Calculated properties

DFT (r2SCAN) gives trigonal Pt2HgPo3 (space group P-3m1) a plasma energy in r2SCAN of 2.44 eV, a resistivity at 300 K of a square wire 8 nm wide in r2SCAN of 125.3 μΩ cm, a phonon-limited resistivity at 77 K by Ziman's formula in r2SCAN of 15.59 μΩ cm, a Drude lifetime of the electrons at 300 K in r2SCAN of 12.0 fs, a rise of the phonon-limited resistivity with temperature at 300 K in r2SCAN of 0.340 % per K and a ratio of the highest to the lowest resistivity by direction of 1.01. DFT (r2SCAN) predicts that Ca6Sn2NF (space group Fm-3m) has a computed band gap of 0.38 eV. DFT (r2SCAN) predicts that monoclinic La4Mg3Rh2 (space group P2/m) has an energy of formation of -0.45 eV/atom. DFT (PBEsol) gives NaCl-type PaC (wavelength: 555, thickness: 200) a yellowness b* of -1, a chroma C* of 1, a share of sunlight that a flat surface absorbs of 45 %, a transmittance of daylight through a film 200 nm thick of 0.00 %, a width of the hyperbolic range of photon energy of 0.00 eV and a contrast of the reflectance between polarisations at 555 nm of 0 points.